Calculated properties

At the transition-state theory with Eckart tunneling on ωB97M-V//ωB97X-D3(BJ) level, the gas-phase oxygen transfer Ir(C2H4)(acac) + N2O → IrO(C2H4)(acac) + N2 (acac: acetylacetonate) (remark: this method missed its lab check on rates; spin-contaminated; needs a change of spin, so may be far slower; strong spin-orbit coupling is left out; a far lower saddle may exist) shows a log10 of the high-pressure rate constant k∞ (cm³ molecule⁻¹ s⁻¹) on the singlet potential energy surface at T = 100 °C of -14.1, a log10 of the high-pressure rate constant k∞ (cm³ molecule⁻¹ s⁻¹) on the singlet potential energy surface at T = 200 °C of -14.0, a log10 of the high-pressure rate constant k∞ (cm³ molecule⁻¹ s⁻¹) on the singlet potential energy surface at T = 300 °C of -13.9 and a log10 of the high-pressure rate constant k∞ (cm³ molecule⁻¹ s⁻¹) on the singlet potential energy surface at T = 400 °C of -13.8.